First-principles data

| Formula | Symmetry | Case | Functional | Remark | Result |
|---|---|---|---|---|---|
| La2AlNiO6 | P4/mmm | - | DFT-HSE06 | doubtful | max. atomic spin moment ms 0.267 μ_B |
| Mn3PdFe3 | R3 | - | PET-OMat-S (machine-learned potential) | - | lowest q = 0 optical phonon frequency ν_opt (minus sign if imaginary) 125.1 cm^-1 |
| MnSnNSb | P3m1 | - | DFT-PBE | - | magnetization M 0.74 Bohr magnetons per atom |
| Ga3P2As | Imm2 | - | DFT-PBEsol | - | calculated Eg 1.30 eV |
| VTi2ZrN4 | P2/m | +2% equibiaxial strain in (010), other strain components zero | DFT-PBEsol | - | mean NN distance 2.139 Å; minimum distance from Ti to its nearest neighbors 2.105 Å; d_max from Ti to its first coordination shell 2.174 Å |
| PbSi4CGe4 | R3m | - | DFT-PBEsol | - | E_form 0.43 eV atom⁻¹ |
| ZrTiSiN | R3m | - | DFT (LDA) | - | average volume per atom 13.5 Å3/atom |
| Ti3AlC | Pm-3m | - | PET-OMat-S (machine-learned potential) | without LO-TO splitting | ω_max(Γ) 699 cm^-1 |